Computed values

DFT-r2SCAN gives antimony(III) sulfate (P2_1/c) a compression modulus of 26 GPa. r2SCAN+rVV10 gives CsLuGeSe3 (P2_1/m) a m_e* along b of 0.16 m_e, an electron m* at 3° relative to the a axis of 2.3 m_e and an electron effective mass at 3° from the normal to the ab plane of 15 m_e. DFT-r2SCAN gives VRhPt2 (P4/mmm) a shortest Pt–Pt distance of 2.71 Å and a V–Rh nearest-neighbor distance of 2.71 Å. DFT-r2SCAN predicts that HoCo3B2 (P6/mmm) has an imaginary part of the interband dielectric function at 0.5 eV of 52, an imaginary part of the interband dielectric function at 0.75 eV of 39, an imaginary part of the interband dielectric function at 1 eV of 31, an imaginary part of the interband dielectric function at 1.25 eV of 31, an imaginary part of the interband dielectric function at 1.5 eV of 28 and an imaginary part of the interband dielectric function at 2 eV of 20.